First-principles data

[HSE06+rVV10 on r2SCAN+rVV10 geometries] one Ga atom on free-standing monolayer h-BN with a four-atom hole (one N and its three neighbours) whose 6 rim atoms each carry one H (remark: not checked against measurements): barrier to pass through the sheet from where it lands = 1.09 eV
[CCSD(T)//ωB97X-D3(BJ)] the gas-phase dissociative ionization e⁻ + BHEt → BEt⁺ (rearranged) + H + 2 e⁻ (remark: not checked against measurements): thermochemical threshold energy at 0 K = 11.73 eV
[r2SCAN-D4//ωB97X-D3(BJ)] the gas-phase dissociative ionization e⁻ + Ru(acac)3 → Ru(acac)2⁺ + acac + 2 e⁻, acac: acetylacetonato (remark: not checked against measurements; an electronic state is unsure): thermochemical threshold energy at 0 K = 9.52 eV
[r²SCAN] Ta2Se8I (I422), r2SCAN structure (remark: without dispersion, so weakly bound layers or chains may lie too far apart): ballistic conductance per area (across the (001) plane) = 0.123 ×10¹⁵ S/m², ballistic conductance per area (across the (100) plane) = 0.0103 ×10¹⁵ S/m², ballistic conductance per area (across the (110) plane) = 0.0115 ×10¹⁵ S/m², ballistic conductance per area (across the (101) plane) = 0.0743 ×10¹⁵ S/m², ballistic conductance per area (across the (111) plane) = 0.0581 ×10¹⁵ S/m²
[r2SCAN+rVV10] amorphous Si3N4 with 4.3 NH2 and 4.3 NH per nm², (benzene)(1,3-cyclohexadiene)ruthenium adsorbed, 1.16 nm² cell (remark: one patch of a glass that a learned potential made; the slab has a lower form): change in the cell's dipole moment on adsorption (positive if its positive end points outward) = 0.06 e Å, zero-point correction to the adsorption energy = 0.03 eV, harmonic entropy of adsorption (250 °C, 1 bar) = -192 J/(mol K)
[transition-state theory on ωB97M(2)//PBE0-D3(BJ)] the gas-phase reaction BiEt3 → BiHEt2 + C2H4 (remark: not checked against measurements): log10 of the high-pressure rate constant in s⁻¹ (200 °C) = -12.7, log10 of the high-pressure rate constant in s⁻¹ (300 °C) = -8.0, log10 of the high-pressure rate constant in s⁻¹ (400 °C) = -4.7
[ωB97M-V/SMD//B3LYP-D4] aqueous cleavage of the Si-Si bond of SiF-Si at a corner of a ten-atom cage cut from silicon and capped with H, as on a (111) face (a cluster model of silicon) by HF, 3 further explicit waters, etchant at 1 mol/L, associative path (remark: this method missed its lab check; the change with temperature is unreliable; a lower path may exist): Gibbs energy barrier at 80 °C (largest rise from the reactants or any minimum reached first) = 110.1 kJ/mol, log10 of the Eyring rate per bond in s⁻¹ (80 °C, 1 mol/L of etchant) = -3.4
[DD-PBE0] peroxide O-O bond arising from self-trapping of holes (net charge +2) in amorphous In-Ga-Zn-O with [In]:[Ga]:[Zn] = 1:3:6, on atoms within a few Å of an O site at the top of the valence band, originally bonded to Zn at 1.95 Å, Zn at 1.96 Å, Zn at 2.04 Å, Zn at 2.06 Å, Fermi level at the conduction band minimum, against the perfect film (remark: a learned potential made the glass; not checked against measurements, and a related check on crystals missed; one site in one model): formation energy (charge +2) = 5.28 eV
[HSE] O vacancy with added NH near the interface of amorphous Al2O3 on amorphous InGaZn4O7, 0.2 Å into the amorphous Al2O3 from interface 1 (remark: one site in one model; a nearby site is lower; a lower state of another sort isn't counted; the passivant doesn't stay bonded at the defect; not checked against measurements): binding energy (positive if bound) relative to a free NH radical (charge +1 before and after) = 3.88 eV
[r²SCAN] a-In-Zn-O (cation ratio In:Zn = 1:3), hydroxyl's O at an O vacancy holding two H (charge +2) (remark: such values missed their lab check; a learned potential made the glass): size of the quadrupole coupling C_Q of ¹⁷O (mean over 4 sites) = 5.19 MHz, size of the quadrupole coupling C_Q of ¹⁷O (lowest of 4 sites) = 4.10 MHz, size of the quadrupole coupling C_Q of ¹⁷O (highest of 4 sites) = 5.79 MHz, scatter (1σ) of the size of the quadrupole coupling C_Q of ¹⁷O (over 4 sites) = 0.75 MHz
[rev-vdW-DF2] Mo(NH2)(PF3)5 on β-Mo2N(001) with both Mo and N atoms in the terminating layer: net Bader charge on the adsorbate = -0.83 e, work function change on adsorption (one adsorbate per 1.62 nm²) = 0.49 eV, highest harmonic wavenumber of the adsorbate = 3363 cm-1
[PBEsol ΔSCF on r2SCAN+rVV10 geometries] bare NiAl(110), surface Al atom (bonded to 6 Ni and 4 Al, and to B of the adsorbate; 0.1 Å above the adsorbate-free surface's top heavy atom) beside intact adsorbed BH3, coverage 1.08 per nm² (remark: its lab check passed, but had no case like this): core-level Al 2p3/2 binding-energy shift (relative to the substrate's own line) = 0.20 eV
[RPBE//rev-vdW-DF2] B adlayer on the Rh(211) surface, 1.07 nm² cell: mean formation energy per adsorbate (0.9 per nm², against BH3(g) and H2(g)) = -1.82 eV
[PBE0-D3(BJ)//ωB97X-D3(BJ)] gas-phase formation of the bare Al⁺ ion via e⁻ + Al(OAc) → Al⁺ + OAc + 2e⁻ (remark: not checked against measurements): thermochemical threshold energy at 0 K = 11.20 eV
[transition-state theory on HSE06-D3(BJ)//r2SCAN+rVV10] H-passivated Si(001)-2×1, except at the reaction site, with a single P atom in the closest non-bonded top-layer site of the same type, reaction SiHCl3(g) → SiHCl2* + Cl* (dissociative adsorption) at the two atoms of one dimer (bare Si and bare Si), no H on P, 2.36 nm² cell (remark: r2SCAN+rVV10 missed its lab check on barriers): log10 of the rate of crossing the barrier in s⁻¹ (from the gas at 1 Torr, per free site, 400 °C) = 3.5, log10 of the rate of crossing the barrier in s⁻¹ (from the gas at 1 Torr, per free site, 600 °C) = 3.1, log10 of the rate of crossing the barrier in s⁻¹ (from the gas at 1 Torr, per free site, 800 °C) = 2.8, log10 of the rate of crossing the barrier in s⁻¹ (from the gas at 1 Torr, per free site, 1000 °C) = 2.7, log10 of the rate constant of crossing the barrier in s⁻¹ (from the adsorbed state, 400 °C) = 10.8, log10 of the rate constant of crossing the barrier in s⁻¹ (from the adsorbed state, 600 °C) = 11.0
[HSE] monoclinic HfO2 (P21/c), W on Hf's site, net spin 2 μB at charge -2 and 1 μB at charge -3, in a metastable form at charge -2 (remark: one charge is never the lowest (negative U); the same atoms are lower as another defect; from an extrapolated curve; such values missed their lab check): relaxation energy (charge -3, from the geometry of charge -2) = 2.59 eV
[r2SCAN+rVV10] cluster of 4 Al atoms on a single layer of 1T-PtSe2, lowest heaped or upright form: shortest Al-Al distance within the cluster = 2.67 Å, shortest distance to a surface Se atom = 2.50 Å, net Bader charge on the cluster = 3.77 e, net Hirshfeld spin moment on the cluster = 0.0 μB, adhesion energy against the free cluster frozen in this shape (positive if bound) = 4.10 eV
[scalar-relativistic Hartree-Fock] an isolated pair of neutral C and Ca atoms, lowest electronic state found, relative to the separate atoms (remark: not checked against measurements): interaction energy (1.4 Å apart) = 6.629 eV, interaction energy (1.5 Å apart) = 5.049 eV, interaction energy (1.6 Å apart) = 3.218 eV, interaction energy (1.8 Å apart) = 0.166 eV, interaction energy (2 Å apart) = -1.370 eV
[PBEsol ΔSCF on r2SCAN+rVV10 geometries] TiN(111) covered by 2/3 ML O + 1/3 ML OH, both on the N sites that continue the bulk lattice, N atom (bonded to 3 Ti of the surface) of adsorbed atomic N, coverage 1.08 per nm² (remark: not checked against measurements; an idealized termination; a bond of the surface opens): core-level N 1s binding-energy shift (relative to N bonded to 3 H in gaseous NH3, after adding the adsorbate-free surface's work function) = -5.78 eV
[r2SCAN molecular dynamics] C (Fd-3m), recoiling C atom, bonded to 4 C, 184-atom cell at 0 K, kicked along [-0.04 -0.73 1], 35° from pointing at a bonded neighbour, on a line that passes 0.4 Å from the C atom 2.5 Å ahead, one trajectory after a recoil of 27.1 eV: distance of the struck atom from its site (at 24.36 fs) = 1.67 Å, distance of the struck atom from its site (at 36.13 fs) = 1.60 Å, distance of the struck atom from its site (at 55.35 fs) = 1.33 Å, distance of the struck atom from its site (at 81.18 fs) = 0.51 Å, distance of the struck atom from its site (at 122.09 fs) = 0.89 Å, distance of the struck atom from its site (at 180.07 fs) = 0.78 Å
[r²SCAN] ZnSe (F-43m), antiphase boundary with (110) as its boundary plane, after sliding sideways from the ideal structure, with 2×10²⁰ free holes per cm³: expansion normal to the fault = 0.141 Å
[RPBE] bcc Fe (Im-3m), substitutional Cu dopant: local moment on the solute = 0.2 μB, change in the total moment from the defect = -0.5 μB
[PBE0-D3(BJ) on r2SCAN+rVV10 geometries] amorphous Si2N2O, reaction Si-O + HBr → Si-Br + H-O of one molecule with one Si-O bond, at one 1.63 Å bond picked as typical, with the attacked Si bonded to 2 O and 2 N, and the leaving O to 2 Si at an angle of 135° to the bond (remark: the same calculation in r2SCAN+rVV10 missed its lab check on reaction energies; a learned potential made the glass): reaction energy (from the free gas and the empty glass, negative if favourable) = 1.88 eV
[r2SCAN ΔSCF] amorphous In-Ga-Zn oxide (In:Ga:Zn = 4:1:1), hydroxyl's O at an O vacancy holding two H (charge +2) (remark: a learned potential made the glass; without the cell's charged background, about 0.2 eV higher per unit of positive charge; some sites include a lasting rearrangement of the glass): core-level O 1s binding-energy shift (relative to its element's mean in the defect-free film, mean over 4 sites) = 1.42 eV, core-level O 1s binding-energy shift (relative to its element's mean in the defect-free film, lowest of 4 sites) = 1.24 eV, core-level O 1s binding-energy shift (relative to its element's mean in the defect-free film, highest of 4 sites) = 1.79 eV